DFT results

trigonal HfMo2C2N (P3m1, #156); DFT (r2SCAN); crystal density 10.11 g/cm3; average nearest-neighbor distance ⟨d_NN⟩ 2.146 angstrom; lattice constant a 3.206 angstrom; c-axis lattice parameter 7.536 angstrom; average Mo-site bond length (6 nearest neighbors) 2.250 angstrom